At the HSE06 level, tungsten on gallium's site with extra hydrogen near the interface of amorphous SiO2 on amorphous InGaZnO4, model 2 (2.5 Å into the amorphous InGaZnO4 from interface 1) (remark: one site in one model; shallow levels aren't counted; the passivant doesn't stay bonded at the defect; includes a wider rearrangement of the stack; its depth differs with its charge) shows an equilibrium charge state over the entire bandgap of amorphous InGaZnO4 of 4 e.